Computed values

Cu4ZnHgSn2Se6Te2 (space group Cm), +3% uniaxial strain along [010], other dimensions held; WC; calculated E_gap: 0.0 eV
monoclinic TaVS4 (space group P2/c); DFT (PBEsol) (remark: without LO-TO splitting); highest optical phonon frequency at Γ: 434 cm⁻¹
triclinic AlGaMgSe2STe (space group P1); revTPSS; calculated E_gap: 2.2 eV
orthorhombic Co4TaTi3Ge4 (space group Pmm2); MACE-MPA-0 (machine-learned potential); bulk modulus B0: 146 GPa
rhombohedral ZrTiCN (space group R3m), -1.6% axial strain in the [1-100] direction; hybrid DFT (HSE06); calculated E_gap: 0.0 eV
monoclinic NbTaK2O6 (space group Cm), +2% axial strain in the [001] direction; hybrid DFT (HSE06) (remark: doubtful); effective mass of electrons: 0.58 mₑ
trigonal Ga2In4Te3Se3 (space group P3m1), at 2 gigapascals; r2SCAN+D3(BJ); volume: 29 Å^3/atom
hexagonal ZnCaGe (space group P6_3/mmc); r2SCAN+SOC; density of states within about 0.2 eV of the Fermi energy: 0.189 states/eV per atom
orthorhombic Ag3RbI6 (space group Cmmm); PET-MAD-S 1.6 (machine-learned potential); volume: 38 Å^3/atom
tetragonal CuRu9Fe2 (space group P4/mmm), (001)-plane biaxial strain: -0.75%; DFT (PBEsol); magnetic moment per atom: 0.1 Bohr magnetons per atom
LaIrNbO6 (space group P-31c); DFT (PBEsol); magnetic moment per atom: 0.1 Bohr magnetons per atom
L12 uranium trialuminide, +2.25% strain along [001], no Poisson relaxation; SevenNet-0 (machine-learned potential) (remark: not the ground state); strain energy: 4.006 meV per atom; uniaxial stress (tension positive): 2.890 GPa